Computed values

Compound  Symmetry  Case  Method  Surface formation energy with respect to the bulk and H₂ molecules [J/m²]
zinc-blende SiGe  F-43m  (110) surface, 9.9 Å film, hydrogen-capped  DFT-LDA  0.190
R8 germanium (112̄0)  No. 148  17.5 Å film with H-terminated surfaces  MACE-MPA-0 (machine-learned potential)  0.258